DFT results

- Pr3ReO7 (Cmcm): r2SCAN meta-GGA (remark: has imaginary modes) most negative vibrational frequency of the lattice -71 cm⁻¹, highest phonon frequency ω_max 755 cm⁻¹
- BiSnBS4 (P21): r2SCAN+rVV10 spontaneous polarization Ps 20.9 μC cm⁻², barrier height for polarisation switching, upper bound 15.2 meV/atom, polar well depth ΔE per atom (upper bound) 15.2 meV/atom, upper limit of the intrinsic coercive field 7.9 MV/cm, total-energy difference E(nonpolar reference) − E(polar) 15.2 meV/atom
- AlTi7N8 (Fm-3m), Al 2p core level, reference: aluminium, in space group 225: r2SCAN meta-GGA core-level binding energy referenced to the Fermi level 74.75 eV, core-level shift 2.05 eV, core-level shift excluding final-state screening 1.00 eV, final-state part of the XPS binding energy shift 1.05 eV
- tysonite lanthanum fluoride (P-3c1): HSE06 hybrid DFT high-frequency dielectric constant 2.63, index of refraction (n) 1.62, birefringence 0.005, reflectivity below the band gap 0.056, electronic polarizability 4.60 Å³ per formula unit; vs expt.: refractive index = 1.6 (tysonite, single crystal)
- KBOC (R3m): r2SCAN meta-GGA formation energy from the elements -2.56 eV/atom
- GaIrS3 (P2_1/m): r2SCAN+rVV10 square root of the per-axis mean-square displacement (MSD) of Ga at 0 K 0.045 Å, square root of the per-axis mean-square displacement (MSD) of Ir at 0 K 0.028 Å, square root of the per-axis mean-square displacement (MSD) of S at 0 K 0.047 Å
- AuCu3-type YPt3: r2SCAN meta-GGA plasma energy ħω_p 5.0 eV, rms Fermi velocity 0.48 ×10⁶ m/s, sum of the spin-up and spin-down DOS at the Fermi energy 0.72 per eV per atom, λe-ph 0.28, electron-phonon coupling parameter for transport 0.31, phonon energy at 50% of the integrated transport EPC strength λtr 12 meV
- Ag2CuPO4 (P1): r2SCAN meta-GGA (remark: without LO-TO splitting) maximum zone-center phonon frequency (no LO-TO splitting) 1035 cm⁻¹